## AlP (F-43m) with Sn on 1.56% of the Al sites (3.8×10²⁰ cm⁻³), periodic array of neutral dopants, at the undoped r2SCAN lattice, no spin-orbit coupling
TASK on r2SCAN geometries results
remark: not checked against measurements
v_doped/v_undoped (band velocity at the Fermi surface, supercell folding corrected): 0.94
Fermi-surface spectral weight of the unfolded band: 90 %
Sn band character at E_F: 7.9 %
replaced-atom character of the undoped band at the Fermi surface: 0.8 %

## orthorhombic Ni₂Si in Pnma, #62, cobalt diffusing by the vacancy mechanism, at a Ni lattice site with a paired Ni vacancy, cell axes ordered b < a < c, rich limits bounded by the pure elements or by spontaneously forming vacancies, no competing compounds included
r2SCAN results
remark: this method missed its lab check; diffusion in real samples may be far faster
activation energy of diffusion with equilibrium vacancies, Ni-rich: 2.42 eV
activation energy of diffusion with equilibrium vacancies, Si-rich: 1.63 eV

## amorphous Ga-Zn oxide (Ga:Zn = 1:5), Zn atom (with a share of the trapped electrons; neighbours O at 1.94 and 2.19 Å; nearest metal Zn at 2.51 Å; 3.98 Å from the defect) at interstitial H (charge -1; as a hydroxyl; nearest metals Zn at 2.3 Å, Zn at 2.5 Å, Zn at 2.8 Å, Zn at 3.0 Å and Zn at 3.4 Å)
r2SCAN ΔSCF results
remark: not checked against measurements; a learned potential made the glass; metals trap two of the electrons, and in HSE06 such forms are almost never as stable as charge +1; includes a lasting rearrangement of the glass; without the cell's charged background, about 0.2 eV higher per unit of positive charge
Zn 2p core-level binding energy shift relative to the Zn average in the defect-free film: 0.26 eV

## silicon dangling bond with two Si neighbors and one O neighbor, near the interface of a HfO₂/SiO₂ bilayer on Si(001), 0.6 Å into the Si from interface 1, the upper (001) face of Si against SiO2, total charge 0, reaction: Si• + HF → Si-F + H
RPBE results
remark: one path at one site in one model; not checked against measurements
reaction energy referenced to isolated reactants, with the products fully separated: 0.29 eV

## cubic CoSi₂ in Fm3̄m, #225, randomly distributed substitutional Al on Si sites, c = 2.9/100 per lattice site, or 4% relative to Si sites only
PBEsol results
electronic density of states at the Fermi energy, N(E_F): 0.37 states/(eV atom)

## V_Se with an added H in the near-interface region of amorphous HfO₂ on a WSe₂ monolayer, 1.6 Å from interface 1 in monolayer WSe₂
HSE06+D3(BJ) results
remark: one site in one model; one charge is only metastable; includes a wider rearrangement of the stack; its depth differs with its charge; this method missed its lab check
-2/-3 transition energy above the valence-band top of single-layer WSe₂: 1.94 eV

## α-quartz SiO2 in P3221, Cd on Si's site, charge +1, spin 3/2, about C1 symmetry, nucleus: O with 1 Si at 1.59 Å and 1 Cd at 2.02 Å, 2.58 Å from the atom with the most spin
HSE06 results
remark: a lower, rearranged state exists
¹⁷O A-tensor eigenvalue of smallest magnitude: -9.57 MHz
oxygen-17 hyperfine interaction tensor eigenvalue with the middle absolute value: -11.2 MHz
largest-magnitude principal value of the ¹⁷O hyperfine tensor: -21.1 MHz
A_iso^core(¹⁷O): 3.32 MHz

## MgO, complex formed by boron at the magnesium position and nitrogen at the oxygen position (B_{Mg}–N_{O}), charge -1, spin 1/2, about Cs symmetry, nucleus: O with 5 Mg at 1.97 to 2.08 Å, 2.4 Å from the atom with the most spin, mean of 2 alike
HSE06 results
remark: this charge is never the stable one
¹⁷O A-tensor eigenvalue of smallest magnitude: -48.3 MHz
oxygen-17 hyperfine interaction tensor eigenvalue with the middle absolute value: -48.3 MHz
largest-magnitude principal value of the ¹⁷O hyperfine tensor: -65.8 MHz
A_iso^core(¹⁷O): 3.79 MHz

## an extra In atom in amorphous Ta4N, relaxed from the largest voids, mean over sites
r2SCAN results
remark: not checked against measurements; a learned potential made the glass
E_sol (ref. bulk In): 0.60 eV

## Hdmap adsorbed on Al/Cu-terminated η2-CuAl(001) (axes b < c < a), Hdmap: 1-dimethylamino-2-propanol
detailed balance with unit sticking on optB88-vdW//rev-vdW-DF2 results
remark: the same calculation in rev-vdW-DF2 missed its lab check on binding energies
log10 of the desorption rate constant in s⁻¹ at 200 °C: 2.3
log10 of the desorption rate constant in s⁻¹ at 300 °C: 5.1
log10 of the desorption rate constant in s⁻¹ at 400 °C: 7.0

## CH₃OH(ads) → CH₂OH(ads) + H(ads) on Mo(321) at a CO precoverage of 9.0 nm⁻², A = 1.11 nm²
r2SCAN+rVV10//rev-vdW-DF2 results
remark: the same calculation in rev-vdW-DF2 missed its lab check on clean surfaces' barriers; the layer has a lower arrangement that the search missed; the search may have missed a lower arrangement of the layer
forward barrier E_a,fwd, referenced to the adsorbed reactant: 1.23 eV
ΔE_TS relative to the clean surface (gas-phase reference for both): 0.56 eV

## the aqueous cleavage of the W-O bond of WO2(OH)-OWO2OH (a cluster model of WO3) by acid hydrolysis with H3O⁺, 3 further explicit waters, etchant at 1 mol/L, hydrolysis
ωB97M-V/SMD//B3LYP-D4 results
remark: this method missed its lab check; the change with temperature is unreliable; the metal has fewer neighbors than in many solids, so may react far more easily than its film; the metal may hold too few waters; ωB97M-V's barriers on metals are below measured ones; forms with a further bridge, which can be much lower, were left out
maximum Gibbs energy rise from the reactants or any minimum to a later transition state at 80 °C: 43.7 kJ/mol
decadic logarithm of the Eyring–Polanyi rate per bond in s⁻¹ at 80 °C with etchant at 1 mol dm⁻³: 6.4
maximum Gibbs energy rise from the reactants or any minimum to a later transition state at 160 °C: 54.2 kJ/mol
decadic logarithm of the Eyring–Polanyi rate per bond in s⁻¹ at 160 °C with etchant at 1 mol dm⁻³: 6.4

## AlN, complex formed by gallium at the aluminum position and yttrium at the aluminum position (Ga_{Al}–Y_{Al}), +1 charge state, S = 1/2, symmetry close to C1
DD-PBE0 on HSE06 geometries results
total spin population on the Al atoms: 0.00 electrons
total spin population on the Ga atoms: -0.01 electrons
total spin population on the N atoms: 0.95 electrons
total spin population on the Y atoms: 0.05 electrons

## pristine Pt(111), Si atom (in SiH2; bonded to 2 H, and to 2 Pt of the surface) of the adsorbed product of the step SiH2Cl* → SiH2* + Cl* (earlier: SiH2Cl2 dissociates at its bond to Cl), coverage 0.94 × 10¹⁴ cm⁻²
PBEsol ΔSCF on r2SCAN+rVV10 geometries results
remark: its lab check passed, but had no case like this; the program warned about the relaxation's electronic state; the product may have lower forms
Si 2p3/2 core-level binding energy (CLBE, Fermi-level reference, aligned to one measured peak): 99.41 eV

## 4H-SiC in P6₃mc, #186, complex formed by sulfur at the carbon position and titanium at the silicon position (S_{C}–Ti_{Si}), 4H polytype, charge 0, spin 1, on the quasi-cubic site of C and the quasi-cubic site of Si, about C3v symmetry, nucleus: C with 3 Si at 1.81 to 1.83 Å and 1 Ti at 2.06 Å, 2.06 Å from the atom with the most spin, mean of 3 alike
HSE06 results
A(¹³C) principal value (smallest in magnitude): -4.11 MHz
intermediate-magnitude principal value of the ¹³C hyperfine tensor: -7.13 MHz
largest-magnitude principal value of the ¹³C hyperfine tensor: -9.00 MHz
core-polarization contribution to the ¹³C isotropic hyperfine coupling constant: -0.09 MHz

## antipolar Pbca-HfO₂ with 6.25% of the host cations replaced by aluminum and 3.12% by molybdenum, cell and ions relaxed to zero stress, single Hf₂₉Al₂MoO₆₄ SQS cell
r2SCAN+rVV10 results
average QTAIM atomic charge of Al: 2.60 e
average QTAIM atomic charge of Hf: 2.73 e
average QTAIM atomic charge of Mo: 2.85 e
average QTAIM atomic charge of O: -1.36 e

## Pt segregated at the Σ5 (310)[001] symmetric tilt grain boundary in fcc Cu, 0.81 nm² per solute atom
RPBE results
remark: only its sign in r2SCAN was checked against measurements
solute-induced change in the work of separation per solute atom in the Rice-Wang model, lowest-energy site on either fracture surface (negative = embrittling): 0.16 eV

## a-In₂O₃, In atom (bonded to 5 O at 2.06 to 2.21 Å), pristine, quenched model 7
LAK on r2SCAN geometries results
remark: such values missed their lab check, which had only other elements; a learned potential made the glass
nuclear quadrupole interaction constant C_Q(¹¹⁵In): -186 MHz

## amorphous In-Ga-Zn oxide (In:Ga:Zn = 3:2:1), O atom (neighbours Ga at 1.85 Å (which has 5 O), Ga at 2.04 Å (5 O), Zn at 2.05 Å (5 O), In at 2.15 Å (6 O)), defect-free, quenched sample 4, 1 eV broadening, energy scale calibrated to ZnO's measured peak
r2SCAN with a full core hole results
remark: not checked against measurements; a learned potential made the glass
cross section at the 1st of 3 maxima in the O K-edge NEXAFS spectrum: 1.20 Mb
oxygen K-edge photoabsorption cross section at peak 2 of 3: 0.88 Mb
oxygen K-edge X-ray absorption cross section at peak 3 of 3: 1.01 Mb

## fluorinated monoclinic HfO2(-111), with 18.3 F per nm², Cl atom (bonded to Ti; one of 3 alike) of intact adsorbed TiCl4, coverage 0.76 per nm²
r2SCAN ΔSCF on r2SCAN+rVV10 geometries results
remark: not checked against measurements; the surface is metastable, as it has a lower form; partly dissociated, with a bond stretched by over 18%; a bond of the surface opens
Cl 2p3/2 binding energy minus that of Cl bonded to Ti in gaseous TiCl₄: -1.06 eV
initial-state contribution to the chlorine 2p3/2 chemical shift from chlorine bonded to titanium in TiCl₄ vapour: -0.06 eV
electronic relaxation part of the chlorine 2p3/2 XPS shift, referenced to Cl attached to Ti in TiCl₄ vapour: -1.00 eV

## five-coordinate site of GaF₃(011̄2), reaction Ga* + 3 F* + 3 Htfac(g) → Ga vacancy + Ga(tfac)3(g) + 3 HF(g) (tfac = trifluoroacetylacetonate) at a top Ga atom (originally bonded to 5 F), cell area 2.01 nm²
rev-vdW-DF2//r2SCAN+rVV10 results
remark: r2SCAN+rVV10 missed its lab check on which materials etch
overall reaction energy per atom removed: 2.72 eV

## one Xe atom on free-standing monolayer h-BN with a 13-atom hole (the three rings about one B) whose 9 rim atoms each carry one H, in the van der Waals well
HSE06-D3(BJ) on r2SCAN+rVV10 geometries results
calculated gap between the highest occupied and lowest unoccupied states at Γ for a sheet supercell of 92 atoms: 5.66 eV

## RuO₄ on clean Al(111), molecular adsorption, coverage 0.91 nm⁻²
r2SCAN+rVV10 results
remark: at best metastable, as a reacted form is lower in r2SCAN+rVV10
surface distortion energy: 0.26 eV
deformation energy of the adsorbate: 2.98 eV
E_int between the deformed adsorbate and surface: -8.55 eV
nonlocal dispersion contribution to the adsorption energy: -0.25 eV
change in zero-point vibrational energy on adsorption: -0.02 eV
highest harmonic vibrational frequency of the adsorbate: 982 cm⁻¹

## ZnO, complex formed by silver at the zinc position and fluorine at the oxygen position (Ag_{Zn}–F_{O}), ground-state structure at each charge state q
r2SCAN results
remark: not checked against measurements
trap level E_t − E_v (1+/0): 0.11 eV
pressure coefficient of the (+1/0) transition level relative to the valence band maximum: -6 meV/GPa
pressure coefficient of E_C − ε(+1/0): 16 meV/GPa

## amorphous In-Ga mixed oxide with a molar In-to-Ga ratio of 1:1, O vacancy with one H 3.4 Å away (charge 0; as H on metal; the missing O was bonded to 3 In and 1 Ga; the metals nearest to the vacant site are In at 1.6 Å, Ga at 2.2 Å, In at 2.3 Å, In at 3.3 Å and Ga at 3.6 Å)
LAK on r2SCAN geometries results
remark: not checked against measurements; a learned potential made the glass; this form is never the stable one in HSE06
In, Ga and H hyperfine-induced ESR width (SD of the full spectrum about its centre): 354.0 mT
rms width of the whole ESR spectrum from In, Ga and H hyperfine coupling with the dominant nucleus omitted: 67.7 mT
spin-density participation ratio normalised to a cell of about 180 atoms: 0.039

## corundum (Al₂O₃), platinum at an interstitial site (Ptᵢ), charge +1, spin 1/2, about C1 symmetry, nucleus: Al with 4 O at 1.75 to 1.95 Å and 1 Pt at 2.19 Å, 2.19 Å from the atom with the most spin
HSE06 results
remark: the isotropic part lacks core polarization
smallest-magnitude principal value of the ²⁷Al hyperfine tensor: -34.8 MHz
intermediate-magnitude principal component of A(²⁷Al): -34.9 MHz
principal ²⁷Al hyperfine coupling of largest magnitude: -37.0 MHz

## Ge(100)-(2×1) with every dimer capped by one OH and one H, the OH groups aligned on one side of the row, N atom (in C8H25HfN4; bonded to 2 C and Hf, and to Ge of the surface) of reacted Hf(NMe2)4 (turned into C8H26HfN4O (with H2O from the slab, on Ge and O)), coverage 0.78 × 10¹⁴ cm⁻²
HSE06 ΔSCF on r2SCAN+rVV10 geometries results
remark: its lab check passed, but had no case like this; other products may be lower
N 1s binding energy (referenced to the vacuum level of the adsorbate-free surface, calibrated to one measured line): 403.36 eV

## clean m-ZrO₂(1̄11), N atom (bonded to 2 C and Sn, and to Zr of the surface; one of 2 alike) of intact adsorbed Sn(NMe2)4, coverage 0.75 × 10¹⁴ cm⁻²
HSE06 ΔSCF on r2SCAN+rVV10 geometries results
remark: not checked against measurements
N 1s core-level shift (CLS) referenced to N with 2 C and one Sn as bonded neighbors in the isolated Sn(NMe2)4 molecule: -0.39 eV

## adsorbed B₂H₆ on rutile TiO₂(110) after chlorination to 2.6 terminal plus 2.6 bridging Cl per nm², molecular adsorption, coverage 0.87 nm⁻²
r2SCAN+rVV10 results
remark: not checked against measurements; depends on the slab's thickness; at best metastable, as a reacted form is lower in r2SCAN+rVV10
E_ads (negative for stable adsorption): -0.67 eV

## second intermediate state on the reaction path for Sn–O bond rupture by H₃PO₄ in water-solvated Sn(OH)₃-OSn(OH)₃ (cluster model for SnO₂), 1 further explicit water, etchant at 1 mol/L, a path on which the metal first binds the new group; at this point: with the bond whole and a new group other than water on the metal
B3LYP-D4/C-PCM results
Sn–O(leaving group) distance: 2.175 Å

## stibnite Sb₂S₃ in Pnma, #62, niobium at the antimony position (Nb_{Sb}), at the 4c position, 5 × S at ⟨d⟩ = 2.70 Å
DD-RSH-CAM results
remark: less sure for a partly filled d or f shell
trap level E_t − E_v (2+/1+): 0.96 eV
trap depth E_c − E_t (2+/1+): 0.85 eV
trap level E_t − E_v (1+/0): 1.23 eV
trap depth E_c − E_t (1+/0): 0.58 eV
trap level E_t − E_v (0/2-): 1.47 eV
trap depth E_c − E_t (0/2-): 0.34 eV

## surface step Al(CH₃)₂Cl(ads) → Al(CH₃)Cl(ads) + CH₃(ads) on Al/Co-terminated CoAl(110) with a preadsorbed Cl coverage of 6.6 nm⁻², A = 0.91 nm²
optB88-vdW//rev-vdW-DF2 results
remark: the same calculation in rev-vdW-DF2 missed its lab check on clean surfaces' barriers; the program warned about an electronic state; the layer rearranges into a higher form than its reference, and a lower one may exist; any barrier to entering the layer is left out
transition-state energy referenced to the vapor-phase reactant: -0.05 eV